## CdMg2S3 in Cc, monoclinic
r²SCAN+rVV10 results
energy of mixing ΔE_mix (reference states: CdS and MgS, both in space group F-43m): -0.769 meV atom⁻¹